DFT results

DFT (r2SCAN) run on BaAg2SnS4 [I222] finished: hole Fröhlich mass = 0.48 m₀, Fröhlich-model mass m* of conduction electrons = 0.32 m₀
DFT (r2SCAN) run on sodalite-type Ca4Al6O13 finished: hole Fröhlich mass = 18 m₀, Fröhlich-model mass m* of conduction electrons = 0.48 m₀
DFT (r2SCAN) run on triclinic TeSe [P1, no. 1] finished: hole Fröhlich mass = 0.39 m₀, Fröhlich-model mass m* of conduction electrons = 0.13 m₀
DFT (r2SCAN) run on triclinic CeHf3O8 [P1, no. 1] finished: hole Fröhlich mass = 2.9 m₀
DFT (r2SCAN) run on DyAlO3 perovskite finished: hole Fröhlich mass = 2.2 m₀, Fröhlich-model mass m* of conduction electrons = 1.8 m₀
DFT (r2SCAN) run on tetragonal Zn2SnSiAs4 [I-4, no. 82] finished: hole Fröhlich mass = 0.34 m₀, Fröhlich-model mass m* of conduction electrons = 0.069 m₀
DFT (r2SCAN) run on wurtzite MgTe finished: hole Fröhlich mass = 1.1 m₀, Fröhlich-model mass m* of conduction electrons = 0.19 m₀
DFT (r2SCAN) run on CdZn7Se8 [F-43m] finished: hole Fröhlich mass = 0.70 m₀, Fröhlich-model mass m* of conduction electrons = 0.12 m₀
DFT (r2SCAN) run on triclinic Al11O15N [P1, no. 1] finished: hole Fröhlich mass = 4.7 m₀, Fröhlich-model mass m* of conduction electrons = 0.40 m₀
DFT (r2SCAN) run on orthorhombic AgInS2 [Pna21, no. 33] finished: hole Fröhlich mass = 0.93 m₀, Fröhlich-model mass m* of conduction electrons = 0.14 m₀
DFT (r2SCAN) run on 2H-MoS2 [P63/mmc] finished: hole Fröhlich mass = 0.77 m₀, Fröhlich-model mass m* of conduction electrons = 1.0 m₀
DFT (r2SCAN) run on orthorhombic Sr3SiO [Pnma, no. 62] finished: hole Fröhlich mass = 0.26 m₀, Fröhlich-model mass m* of conduction electrons = 0.20 m₀
DFT (r2SCAN) run on CuBeGaSe3 [Cm] finished: hole Fröhlich mass = 1.4 m₀, Fröhlich-model mass m* of conduction electrons = 0.16 m₀
DFT (r2SCAN) run on tetragonal ordered Mg0.5Zn0.5Se [P-4m2, no. 115] finished: hole Fröhlich mass = 0.98 m₀, Fröhlich-model mass m* of conduction electrons = 0.17 m₀
DFT (r2SCAN) run on CuInTeS [Cc] finished: hole Fröhlich mass = 1.0 m₀, Fröhlich-model mass m* of conduction electrons = 0.081 m₀
DFT (r2SCAN) run on monoclinic IrSiS [P21/c, no. 14] finished: hole Fröhlich mass = 0.47 m₀, Fröhlich-model mass m* of conduction electrons = 1.5 m₀
DFT (r2SCAN) run on orthorhombic K3SbS4 finished: hole Fröhlich mass = 1.6 m₀, Fröhlich-model mass m* of conduction electrons = 0.92 m₀
DFT (r2SCAN) run on tetragonal ordered Mg0.25Zn0.75S [I-42m, no. 121] finished: hole Fröhlich mass = 0.91 m₀, Fröhlich-model mass m* of conduction electrons = 0.22 m₀
DFT (r2SCAN) run on orthorhombic Ag2O3 [Fdd2, no. 43] finished: hole Fröhlich mass = 3.4 m₀, Fröhlich-model mass m* of conduction electrons = 0.92 m₀
DFT (r2SCAN) run on cubic ordered Ga0.25Al0.75Sb [P-43m, no. 215] finished: hole Fröhlich mass = 0.39 m₀, Fröhlich-model mass m* of conduction electrons = 0.13 m₀
DFT (r2SCAN) run on antifluorite Na2Se [Fm-3m] finished: hole Fröhlich mass = 2.8 m₀, Fröhlich-model mass m* of conduction electrons = 0.26 m₀
DFT (r2SCAN) run on Ba(PF6)F [P-1] finished: hole Fröhlich mass = 9.5 m₀, Fröhlich-model mass m* of conduction electrons = 0.62 m₀
DFT (r2SCAN) run on tetragonal ordered Mg0.75Zn0.25O [P4/mmm, no. 123] finished: hole Fröhlich mass = 1.3 m₀, Fröhlich-model mass m* of conduction electrons = 0.35 m₀
DFT (r2SCAN) run on cubic BN [F-43m, no. 216] finished: hole Fröhlich mass = 0.77 m₀, Fröhlich-model mass m* of conduction electrons = 0.40 m₀
DFT (r2SCAN) run on Ba5Nb4O15 [P-3m1] finished: hole Fröhlich mass = 5.6 m₀, Fröhlich-model mass m* of conduction electrons = 1.3 m₀
DFT (r2SCAN) run on SiC [P3m1] finished: hole Fröhlich mass = 1.3 m₀, Fröhlich-model mass m* of conduction electrons = 0.40 m₀
DFT (r2SCAN) run on stannite Cu2HgGeS4 [I-42m] finished: hole Fröhlich mass = 0.56 m₀, Fröhlich-model mass m* of conduction electrons = 0.083 m₀
DFT (r2SCAN) run on tetragonal CuInGa4Se8 [P-42m, no. 111] finished: hole Fröhlich mass = 1.9 m₀, Fröhlich-model mass m* of conduction electrons = 0.14 m₀
DFT (r2SCAN) run on tetragonal Ca3Al2O6 [I4/mmm, no. 139] finished: hole Fröhlich mass = 1.4 m₀, Fröhlich-model mass m* of conduction electrons = 0.65 m₀
DFT (r2SCAN) run on cubic Ba2ZnTeO6 [Fm-3m, no. 225] finished: hole Fröhlich mass = 2.1 m₀, Fröhlich-model mass m* of conduction electrons = 0.24 m₀
DFT (r2SCAN) run on orthorhombic ZrO2 [Pca21, no. 29] finished: hole Fröhlich mass = 2.4 m₀, Fröhlich-model mass m* of conduction electrons = 3.6 m₀
DFT (r2SCAN) run on tetragonal Mg3BN3 [P4/mmm, no. 123] (remark: By 300 K the gap moves by over half of itself, which is too much for a theory of second order) finished: hole Fröhlich mass = 2.4 m₀, Fröhlich-model mass m* of conduction electrons = 0.32 m₀